bare platinum(111), tetrakis(dimethylamido)hafnium adsorbed on a full inhibitor layer of trimethoxy(propyl)silane (bound by Si(nPr)(OMe)3 → SiC6H15O3* + ½ H2; 1.8 per nm²), at a gas pressure of 10 Pa, in a 1.67 nm² simulation cell; transition-state theory on rev-vdW-DF2//r2SCAN+rVV10 (remark: not checked against measurements; with estimated vibrations); log10 θ$_{eq}$ of the intact molecule at 250 °C, neglecting reactions -12.5
HN(CH$_3$)$_2$* → CH$_3$NHCH$_2$* + H* on Rh(111); harmonic transition-state theory on optB88-vdW//rev-vdW-DF2 (remark: the same calculation in rev-vdW-DF2 missed its lab check on barriers); log10(k$_f$/s⁻¹) at 200 °C 5.3; log10(k$_f$/s⁻¹) at 300 °C 6.6; log10(k$_f$/s⁻¹) at 400 °C 7.5; lg(k$_{rev}$/s⁻¹) at 300 °C, site-normalised, unit coverages 5.4; common logarithm of the reaction probability per molecule striking the surface from the gas at 300 °C 0.0
gas-phase reaction PCl2 → PCl + Cl; a collision-limit estimate on r2SCAN-D4//PBE0-D3(BJ) (remark: not checked against measurements); upper-bound log10 k(p→∞) at 200 °C, with k in s⁻¹ -20.5; upper-bound log10 k(p→∞) at 300 °C, with k in s⁻¹ -14.2; upper-bound log10 k(p→∞) at 400 °C, with k in s⁻¹ -9.7
one H atom captured in an O vacancy in a-InGaZnO_x (In:Ga:Zn = 4:2:3), charge state +1, H–In bonds 1.87 and 2.06 Å, H–Zn bond 2.21 Å, shortest H–O distance 2.64 Å; DFT (r2SCAN) (remark: a learned potential made the glass; this method's wavenumbers just missed their lab check); ω$_{max}$ of H (harmonic) 1330 cm-1; Bader charge of H -0.45 e
perovskite SrSnO3, (111) film at +2% biaxial strain, space group P21/c, pseudocubic axes a ≤ b ≤ c; DFT-LDA (remark: not checked against measurements); lattice parameter along the a axis 4.035 angstrom; lattice constant b 4.035 angstrom; lattice parameter c 4.043 angstrom; V/Z 65.76 Å³; average cation–anion–cation bond angle between linked octahedra 155.6 °; max. cell-angle deviation from 90° 1.5 °
aqueous HCl + Ge(OH)$_3$(OGe(OH)$_3$) reaction that gives GeCl(OH)$_3$ + Ge(OH)$_4$, undissociated solutes at 1 mol L⁻¹ in pure water, no explicit solvent molecules; ωB97M-V/SMD//B3LYP-D4 (remark: checked against only a few measurements); ΔG$_{rxn}$ at 25 °C -33.8 kJ/mol; electronic reaction energy -27.5 kJ/mol
2H-MoSe2 (P63/mmc), Cl on Se's site; hybrid DFT (HSE06) (remark: not converged with the cell's size; this method missed its lab check on levels); PL band width W(300 K) for hole capture by the 0 state 0.22 eV
sublimation Ga2(mmp)2(Me)4(s) → Ga2(mmp)2(Me)4(g), molecular crystal, space group P21/c, Z = 2 in the primitive cell, hypothetical structure based on the In analogue; rev-vdW-DF2 (remark: this method missed its lab check on differences between like compounds); ΔE$_{ZPE}$ (gas minus crystal) -4.2 kJ/mol
3-layer stack of InSe in AbbA BccB AbbA stacking, sites labeled bottom to top, uppercase for anions and lowercase for cations; r2SCAN+rVV10 (remark: not checked against measurements); calculated E$_g$ 1.29 eV
tetragonal V$_5$Si$_3$, after r2SCAN structural relaxation; r2SCAN + Boltzmann transport with a constant relaxation time (remark: this method missed its lab check on Hall coefficients for a constant mean free path; the mean Hall coefficient's sign depends on the scattering that is assumed); ordinary R$_H$ at 295 K (H ∥ a, low-field limit, negative if electron-like) 0.616 ×10⁻¹⁰ m³/C; 295 K low-field ordinary Hall coefficient (B along c, electrons negative, holes positive) -2.53 ×10⁻¹⁰ m³/C; directional mean of the ordinary Hall coefficient for ω$_{cτ}$ ≪ 1 at 295 K (R$_H$ < 0 for electrons) -0.432 ×10⁻¹⁰ m³/C
monoclinic (P21/c) HfO2 with Ta on 12.5% of the cation sites and N on 6.25% of the anion sites, stress-free, one quasi-random Hf28Ta4O60N4 cell; r2SCAN+rVV10; one third of the trace of the static dielectric tensor at fixed strain 18.8; lowest principal clamped static permittivity ε^S 15.2; intermediate principal clamped static permittivity ε^S 20.3; maximum principal value of the clamped static dielectric tensor (constant strain) 20.9
reaction TiOI(g) + e⁻ → TiO⁻(g) + I(g); ωB97M-V//ωB97X-D3(BJ) (remark: not checked against measurements); minimum energy thermochemically required for the reaction at 0 K 2.07 eV
bare ruthenium(0001), HfCl4 adsorbed on a full inhibitor layer of hexanethiol (bound by HexSH → C6H13S* + ½ H2; 5.7 per nm²), less one molecule per cell,, 1.57 nm² surface unit cell; r2SCAN+rVV10 (remark: not checked against measurements); adsorption energy of the intact molecule, negative when bound -0.53 eV
SiH$_3$Cl* → SiH$_3$* + Cl* on the Mo/Si-terminated (110) surface of tetragonal MoSi$_2$; RPBE//rev-vdW-DF2 (remark: it probably has a faster way to split); transition-state energy relative to the adsorbed reactant 0.13 eV; TS energy vs. gas-phase reactant -0.57 eV
AlN (wurtzite), Sc content 25% of cation sites, (0001)-oriented film at -3% biaxial strain, single Al$_{36}$Sc$_{12}$N$_{48}$ special quasirandom structure; DFT-LDA (remark: the same calculation in r2SCAN+rVV10 missed its lab check); in-plane optical dielectric constant (perpendicular to c) 5.13; out-of-plane optical dielectric constant (parallel to c) 5.36
C (Fd-3m), Ar migration by the interstitial mechanism, path: the lowest for long-range travel, charge 0; DFT (PBEsol) (remark: the same calculation in r2SCAN missed its lab check); lowest eigenvalue of the saddle-point elastic dipole tensor relative to the orientation-averaged ground state (positive for lattice expansion) -32.0 eV; second-largest eigenvalue of the migration dipole tensor P$_{sad}$ − ⟨P$_{gs}$⟩, ground state averaged over its orientations, positive sign for dilation -10.9 eV; ΔP$_{max}$, largest principal elastic dipole of the transition state after subtracting the orientation-averaged ground-state dipole (positive for dilatation of the crystal) 51.6 eV
Ni(iPr-amd)2 adsorbed on Al/Ni-terminated NiAl(110) precovered with 21.9 Ni per nm², 1.64 nm² cell, iPr-amd: N,N'-diisopropylacetamidinate; rev-vdW-DF2; net QTAIM charge on the adsorbate -0.25 e; adsorption-induced work function change -1.28 eV; upper end of the adsorbate's harmonic vibrational spectrum 3056 cm-1
monoclinic HfO$_2$, point defect Cr$_\text{i}$; DFT (r2SCAN); shortest Cr–O bond length, q = -2 1.95 angstrom
polar orthorhombic (Pca21) Hf0.5Zr0.5O2 with Be on 3.12% of the cation sites and compensating vacancies on 1.56% of the O sites, (001) film at 0% biaxial strain, one quasi-random Zr16Hf15BeO63 cell, single domain, axis 1 the long one and 3 along the polarization as counted from fluorite; r2SCAN+rVV10 (remark: not checked against measurements); e$_{33}$ -1.37 C/m2; e$_{31}$ -1.35 C/m2; e$_{32}$ -1.54 C/m2; e$_{15}$ -0.19 C/m2; e$_{24}$ 0.68 C/m2
gaseous InCl(PH3)⁻, doublet, anion of: chloro(phosphine)indium; ωB97X-D3(BJ); zero-point vibrational energy (ZPVE) 0.722 eV; lowest normal-mode frequency (harmonic) 88 cm-1; highest harmonic vibrational frequency 2478 cm-1
RhZn (Pm-3m); r2SCAN + Boltzmann transport (remark: this method missed its lab check); electron mean free path at 295 K, ρλ/ρ$_{ph}$ 16.5 nm; current-weighted electron MFP at 295 K 18.2 nm
β-Ga$_2$O$_3$, point defect C$_\text{i}$, M$_{tot}$ = 1 μ_B at q = +3, M$_{tot}$ = 0 μ_B at q = +2, metastable state at q = +2; HISS (remark: one charge is never the lowest (negative U); a lower electronic state was found; such values missed their lab check); lattice relaxation energy in charge state +3, starting from the relaxed structure of charge state +2 2.40 eV; lattice relaxation energy in charge state +2, starting from the relaxed structure of charge state +3 2.47 eV
SiCl2N(CH3)2 adsorbed on Si-terminated NiSi2(111); RPBE//rev-vdW-DF2 (remark: the same calculation in rev-vdW-DF2 missed its lab check); ΔE$_{form}$ against gas-phase CH$_4$, NH$_3$, SiH$_4$, HCl and H$_2$ 0.47 eV
HfSiO4 (I41/amd), Ge on Hf's site, charge -1, spin 1/2, about C2v symmetry, nucleus: Si with 4 O at 1.62 to 1.63 Å, 3.5 Å from the atom with the most spin, mean of 2 alike; PBEsol on HSE06 geometries (remark: this charge is never the stable one; the isotropic part lacks core polarization); isotropic hyperfine constant a(²⁹Si) -21.4 MHz; axial spin-dipolar term b of the ²⁹Si A-tensor (A∥ = a$_{iso}$ + 2b) -1.90 MHz